r2SCAN+rVV10 run on CoInTiS3 (P2_1/m, monoclinic) finished: root-mean-square displacement of Co along one axis at 298 K = 0.109 Å, root-mean-square displacement of In along one axis at 298 K = 0.184 Å, root-mean-square displacement of Ti along one axis at 298 K = 0.097 Å, root-mean-square displacement of S along one axis at 298 K = 0.104 Å
r2SCAN meta-GGA run on Ca3Ga2N4 (C2/m, monoclinic) finished: root-mean-square displacement of Ca along one axis at 298 K = 0.075 Å, root-mean-square displacement of Ga along one axis at 298 K = 0.068 Å, root-mean-square displacement of N along one axis at 298 K = 0.074 Å
r2SCAN+rVV10 run on K2MgZr2Se6 (C2/m) finished: root-mean-square displacement of K along one axis at 298 K = 0.139 Å, root-mean-square displacement of Mg along one axis at 298 K = 0.124 Å, root-mean-square displacement of Zr along one axis at 298 K = 0.108 Å, root-mean-square displacement of Se along one axis at 298 K = 0.103 Å
r2SCAN+rVV10 run on BaSr4Te5 (I4/mmm, tetragonal) finished: root-mean-square displacement of Ba along one axis at 298 K = 0.107 Å, root-mean-square displacement of Sr along one axis at 298 K = 0.114 Å, root-mean-square displacement of Te along one axis at 298 K = 0.109 Å
r2SCAN meta-GGA run on SrAl2Ge2 (P-3m1, trigonal) finished: root-mean-square displacement of Sr along one axis at 298 K = 0.093 Å, root-mean-square displacement of Al along one axis at 298 K = 0.090 Å, root-mean-square displacement of Ge along one axis at 298 K = 0.084 Å
r2SCAN meta-GGA run on Ag4(SO4)Te (P2_13, cubic) finished: root-mean-square displacement of Ag along one axis at 298 K = 0.154 Å, root-mean-square displacement of Te along one axis at 298 K = 0.123 Å, root-mean-square displacement of S along one axis at 298 K = 0.113 Å, root-mean-square displacement of O along one axis at 298 K = 0.152 Å
r2SCAN meta-GGA run on KNaAl2O(AsO4)2 (Pnma, orthorhombic) finished: root-mean-square displacement of K along one axis at 298 K = 0.141 Å, root-mean-square displacement of Na along one axis at 298 K = 0.158 Å, root-mean-square displacement of Al along one axis at 298 K = 0.076 Å, root-mean-square displacement of As along one axis at 298 K = 0.074 Å, root-mean-square displacement of O along one axis at 298 K = 0.106 Å
r2SCAN meta-GGA run on hexagonal Y(OH)3 finished: root-mean-square displacement of Y along one axis at 298 K = 0.077 Å, root-mean-square displacement of O along one axis at 298 K = 0.095 Å, root-mean-square displacement of H along one axis at 298 K = 0.185 Å
r2SCAN meta-GGA run on YScV2O8 (I-4m2) finished: root-mean-square displacement of Y along one axis at 298 K = 0.072 Å, root-mean-square displacement of Sc along one axis at 298 K = 0.084 Å, root-mean-square displacement of V along one axis at 298 K = 0.072 Å, root-mean-square displacement of O along one axis at 298 K = 0.102 Å
r2SCAN meta-GGA run on La3Pt4 (R-3, rhombohedral) finished: root-mean-square displacement of La along one axis at 298 K = 0.103 Å, root-mean-square displacement of Pt along one axis at 298 K = 0.116 Å
r2SCAN meta-GGA run on La7GdO12 (I2_12_12_1, orthorhombic) finished: root-mean-square displacement of La along one axis at 298 K = 0.072 Å, root-mean-square displacement of Gd along one axis at 298 K = 0.069 Å, root-mean-square displacement of O along one axis at 298 K = 0.089 Å
r2SCAN+rVV10 run on SrAl2As2 (R-3m, rhombohedral) finished: root-mean-square displacement of Sr along one axis at 298 K = 0.093 Å, root-mean-square displacement of Al along one axis at 298 K = 0.092 Å, root-mean-square displacement of As along one axis at 298 K = 0.085 Å